formula & symmetry & functional & plasma frequency ω$_{p}$ [eV] & rms Fermi velocity ⟨v_F²⟩^(1/2) [×10⁵ m/s] & λ × ρ$_{0}$ [×10⁻¹⁶ Ω m²] & minimum unscreened plasma frequency [eV] & maximum Drude plasma frequency [eV] & product of bulk resistivity and mean free path (ρ$_{0λ}$) along the optimal axis [×10⁻¹⁶ Ω m²] \\
\hline
monoclinic Pd$_{2}$NbSe$_{3}$ & P2$_{1}$/m, monoclinic & r2SCAN+rVV10 & 2.18 & 2.47 & 28.9 & 1.10 & 2.98 & 17.4 \\